Formula; Space group; Functional; Result
barium calcium uranium sulfide (Ba3CaU2S9); No. 164; r²SCAN+rVV10; effective mass of electrons in the (001) plane 2.8 mₑ
KVH2P2O6; No. 36; r²SCAN+U; electron effective mass along a 1.4 mₑ
nickel tantalum fluoride (NiTa2F12); No. 2; r²SCAN+U+rVV10; "effective electron mass at 10° to the a direction 11 mₑ; effective electron mass at 19° to the ab-plane normal 41 mₑ"
PdMnTeO6; No. 163; r²SCAN+U; "effective mass of electrons in the (001) plane 5.4 mₑ; m_e*[001] 5.4 mₑ"
Ba2ZnGe2O7; P-421m; DFT-r2SCAN; "effective mass of electrons in the (001) plane 0.38 mₑ; m_e*[001] 0.44 mₑ"
Dy2OSeF2; No. 176; DFT-r2SCAN; "effective mass of electrons in the (001) plane 5.2 mₑ; m_e*[001] 1.4 mₑ"
FePtBr6; C2/c; r²SCAN+U+rVV10; "electron m* at 7° relative to [10−1] 2.6 mₑ; electron m* at 27° relative to [101] 3.1 mₑ; m_e*[010] 4.0 mₑ"
Rb2PbHgO4; C2; DFT-r2SCAN; "effective electron mass at 4° to the ab-plane normal 0.42 mₑ; m_e*[010] 0.78 mₑ; effective electron mass at 4° to the a direction 0.85 mₑ"
CsYCdF6; Imma; DFT-r2SCAN; "electron effective mass along a 0.56 mₑ; m_e*[001] 0.59 mₑ; m_e*[010] 0.65 mₑ"
C16H17NO2; No. 2; r²SCAN+rVV10; "electron effective mass at 6° from the b axis 3.1 mₑ; effective electron mass at 12° to the a direction 23 mₑ"
Cs2RbGaO3; C2/m; DFT-r2SCAN; "m_e* along [101] 0.35 mₑ; m_e*[010] 0.36 mₑ; m_e* along [10−1] 0.45 mₑ"
CrV2P3O12; No. 15; r²SCAN+U; "electron effective mass along a 9.9 mₑ; m_e*[010] 23 mₑ"